We ran HSE06+SOC on C_Si on the film side of the a-Ti₀.₆₂Si₀.₃₈/Si contact (sample 4, site 11, coordinated by 9 Ti) and found that its segregation energy relative to the bulk is 0.7 eV and its change in n-type Schottky barrier height is -0.02 eV.
We ran r2SCAN (VASP) on oxygen on Pd_ML/Pt(111) exposed to 100 L O₂ at 300 K and found that its differential E_ads(O) at final coverage is -1.45 eV and its mean ΔE_ads per adsorbed O atom is -1.46 eV.
When a Ru (101̄1) GB whose interstitial sites 1 and 3 are occupied by C and O solutes respectively is calculated with r2SCAN (VASP, on a learned potential's structure, cutoff ev: 450, mesh ang: 32, semicore: True), the ΔE_seg per defect is -0.85 eV and the grain boundary energy is -1.46 J/m2.
When As in a void of the film (site 3, with 2 Ti and 6 Si as neighbours) at a contact of amorphous Ti0.50Si0.50 on Si, sample 6 is calculated with r2SCAN (VASP, relaxed, k points: 4), the segregation energy relative to the bulk is 0.37 eV, the change in n-type Schottky barrier height is 0.071 eV and the dopant-induced volume change is 15.4 Å3.
When the Cu Σ19(331) GB with interstitial S at site 1 is calculated with DFT-r2SCAN, the excess volume is 1.21 Å and the specific GB resistivity γ is 0.915 fΩ m².
We ran HSE06 (our DFT code, free layers: 2, k points: 12, layers: 4) on O/Zr(0001) at +1% strain and found that its adsorption energy ΔE_O at θ = 1/4 ML is -6.27 eV and its work-function change Δφ at 1/4 monolayer is -0.30 eV.
We ran r2SCAN (VASP, on a learned potential's structure, cutoff ev: 450, mesh ang: 32) on a Σ5 twist (100) grain boundary in Cu and found that its grain boundary energy is 0.871 J/m2.
We ran r2SCAN (PySCF) on the insertion of AlCl into H3CH2Si-Cl and found that its prereactive complex binding energy is 11.62 kJ/mol.